First-principles data

| Formula | Symmetry | Method | Formation energy [eV/atom] |
|---|---|---|---|
| RuNi3Al4 | P4/mmm | GGA-PBEsol | -0.67 |